Calculated properties

orthorhombic Mo<sub>2</sub>Si<sub>3</sub>C<sub>5</sub> [Imm2] | PET-MAD-S 1.6 (machine-learned potential) | arithmetic mean of the Voigt and Reuss shear moduli: 80.40 GPa | Hill-averaged Young's modulus: 212.3 GPa | Poisson's ratio ν<sub>H</sub> in the Hill approximation: 0.320 | aggregate compressional wave velocity V<sub>P</sub>: 7.860 km/s | v<sub>t</sub> (polycrystal): 4.042 km/s | θ<sub>D</sub>^el: 599.7 K
orthorhombic ordered In<sub>0.5</sub>Al<sub>0.5</sub>N [Pmn2<sub>1</sub>], neutral native N interstitial (N<sub>i</sub>), 32-atom host supercell | r2SCAN meta-GGA | total magnetic moment per cell: 1 μB | maximum site-projected spin moment: 0.339 μB
tetragonal Ba<sub>6</sub>SiGeO<sub>2</sub> [I-42m] | MACE-MPA-0 (machine-learned potential) | heat of formation: -1.3 eV atom⁻¹
Mo3ReS6Se2 [Pmm2], neutral S vacancy (next to 2 Mo and 1 Re), 24-atom cell | r2SCAN meta-GGA | mean density of states in a window of roughly ±0.4 eV centred on E<sub>F</sub>: 0.170 states/eV per atom
monoclinic Pb<sub>6</sub>S<sub>2</sub>Te<sub>3</sub>Se [C2] | BEEF-vdW (remark: doubtful) | electron effective mass m*: 0.16 m_e
hexagonal MgSn<sub>5</sub> [P-62m], (10-10) surface, slab thickness = 9.8 Å | HSE06 hybrid DFT | mean density of states in a window of roughly ±0.2 eV centred on E<sub>F</sub>: 0.412 states/eV per atom
monoclinic V<sub>2</sub>GeO<sub>6</sub> [C2/m], (100) surface, slab thickness = 6.9 Å | r2SCAN meta-GGA | net spin moment: 0.2 Bohr magnetons per atom
monoclinic HfTiGe<sub>2</sub>O<sub>8</sub> [Cm], neutral native Ge interstitial (Ge<sub>i</sub>), 36-atom supercell, elemental reference states | r²SCAN+rVV10 | ΔE<sub>f</sub>: 4.1 eV
monoclinic Ag<sub>6</sub>Zn<sub>6</sub>Sn [C2/m], neutral vacancy on the Zn sublattice (V<sub>Zn</sub>) (site 2 of 3), 26-atom supercell, elemental reference states | r²SCAN+SOC | ΔE<sub>f</sub>: 0.6 eV
monoclinic Mo<sub>6</sub>ScCo<sub>17</sub> [C2] | AM05 | mean density of states in a window of roughly ±0.4 eV centred on E<sub>F</sub>: 1.034 states/eV per atom
tetragonal ordered In<sub>0.5</sub>Ga<sub>0.5</sub>As [P-4m2] | HSE06 hybrid DFT | length of lattice vector a: 4.161 Å | lattice parameter c: 11.84 Å | mass density: 5.416 g/cc | mean nearest-neighbour distance: 2.537 Å | shortest nearest-neighbor distance: 2.489 Å
monoclinic PdIn [C2/m], Hg-on-In substitution (Hg<sub>In</sub>) (next to 5 In and 6 Pd), site fraction 1/15 | HSE06 hybrid DFT | energy of substitution: 0.7 eV